First-principles data

ZrSSe, isolated sheet, biaxial in-plane strain ε = +3% by GLLB-SC -> hole eff. mass (directional harmonic avg.) 0.292 m0